Simulation summary

wurtzite AlN(0001) capacitor with short-circuited Pt(111) electrodes, 8 cation planes thick, fcc Pt strained to fit the film, abrupt single-domain model, with 1/3 N removed and 1/3 O added for each outermost cation at its top interface, polarized away from the top interface, at the interface that the polarization points toward by r2SCAN+rVV10 (remark: not checked against measurements; an electrode reconstructed) => areal density of Al(film)–Pt(electrode) contacts 28.0 per nm², shortest distance from a film aluminum atom to an electrode platinum atom 2.48 Å, average contact length d_avg from aluminum in the film to platinum in the electrode 2.74 Å